At the DFT code (PBEsol) level, Si: the Si(001) surface with 1 C, 2 O and 3 H added, structure 994d66 shows an energy change from the start of -0.50 eV.
According to r2SCAN, Cs2 O3 P1 (C2/m, monoclinic) has a ρ$_{calc}$ of 4.09 g/cc, an energy relative to competing phases of 55 meV atom⁻¹ and a cohesion energy of 4.46 eV per atom.
At the r2SCAN level, F6 Hg1 K2 Sr1 (P2$_{1}$/c, monoclinic) shows a total magnetic moment per atom of 0.0 μB per atom.
At the r2SCAN+rVV10 level, Ba1 P3 (C2/m, monoclinic) shows an energy relative to competing phases of -41 meV atom⁻¹.
At the PBEsol level, Cu1 Ge2 Ti1 (P4/nmm, tetragonal) shows a mean atomic volume of 15 Å³/atom.
According to r2SCAN+D4, Al1 Bi1 O6 Te1 (P312, trigonal) has a mean atomic volume of 12 Å³/atom.
At the r2SCAN level, Al1 Mo1 Re2 Si1 (I4mm, tetragonal) shows a ρ$_{calc}$ of 12.30 g/cc, a cohesion energy of 6.07 eV per atom and an electronic density of states at the Fermi level N(E$_{F}$) of 0.361 per eV per atom.
According to r2SCAN, Lu1 Pd2 Sr1 (Fm-3m, cubic) has a mean atomic volume of 22 Å³/atom.
At the band alignment in G0W0 (on r2SCAN's bands) level, the (001) surface of TlZnGaS4 (I-4) shows a G₀W₀ ionisation potential (IP) of 6.07 eV and a depth of the G0W0 conduction band minimum below the vacuum level at the most stable surface of 3.76 eV.
At the r2SCAN level, Ca1 Cl1 O2 Sc1 (C2/m, monoclinic) shows a single-particle level of the hole polaron measured from the VBM of 1.94 eV and an E$_{ST}$(h⁺) of 0.66 eV.
According to PBEsol Born-Oppenheimer dynamics with relativistic knock-on kinematics, ballistically displaced Tl in GaSb subjected to −1% strain has a minimum incident electron energy to displace an atom of 462 keV.
According to r2SCAN+rVV10, Ge2 Lu1 Ru2 (I4/mmm, tetragonal) has a total magnetic moment per atom of 0.0 μB per atom.
At the r2SCAN+D4 level, Au1 F1 O1 (P2$_{1}$2$_{1}$2$_{1}$, orthorhombic) shows a ρ$_{calc}$ of 9.31 g/cc and an energy relative to competing phases of 69 meV atom⁻¹.
According to r2SCAN, Ba3CaTb8Pd4O20 (Fdd2) has a ρ$_{calc}$ of 8.21 g/cc and an energy relative to competing phases of 31 meV atom⁻¹.
According to r2SCAN+rVV10, C1 Ca3 Os1 (Pmmm, orthorhombic) has a total magnetic moment per atom of 0.0 μB per atom.
According to HSE06 defect energies in mass action, WS2, doped with 10^20.17 cm⁻³ Nb, grown at 950 °C with anion share 0.6 and 10^−3.5 bar of hydrogen, annealed at 600 °C (remark: hydrogen from H2 or its compound with the anion, whichever gives it the lower chemical potential; an upper limit) has a log10 of the compensating charge concentration in cm⁻³ of 12.
According to PBE, the TaC metal gate on 2.5 nm HfO$_{2}$ over 0.5 nm SiO$_{2}$ (cap plane: 1 Sc, oxygen plane: 3 C, contact plane: 2 W) has an ideal work of separation of 7.44 J/m2.
At the VASP (PBEsol) level, Ge-doped GaAs (4×10¹³ cm⁻³) under +0.15% strain (remark: the next with an even envelope) shows a splitting ΔE to the next level of 4.96 meV.
At the r2SCAN level, potassium calcium carbonate fluoride (KCa(CO$_{3}$)F) (P-6m2, hexagonal) shows an enthalpy of formation of -2.6 eV per atom.
According to r2SCAN, a (112)-oriented orthorhombic dinickel silicide surface (non-spin-polarized) has an E$_{surf}$ of 2.1 J/m2.
At the r2SCAN level, In1 Ir1 Sn1 (P4/nmm, tetragonal) shows a mean atomic volume of 21 Å³/atom.
According to r2SCAN, B1 S3 Si1 (P-3, trigonal) has a mean atomic volume of 21 Å³/atom.
At the DFT code (r2SCAN, Freysoldt) level, defect complex of a threefold-coordinated vacancy and an adjacent niobium impurity in HfO$_{2}$ at Δμ(O) = −1 eV shows a first-electron trap depth of 2.25 eV, a first-electron relaxation energy of 1.16 eV, a U_eff of 0.356 eV and an E$_{bind}$ of -0.493 eV.
At the r2SCAN+rVV10 level, AgCuBr2 (I-42d) shows a ρ$_{calc}$ of 5.39 g/cc, an energy relative to competing phases of 62 meV atom⁻¹ and a cohesion energy of 2.90 eV per atom.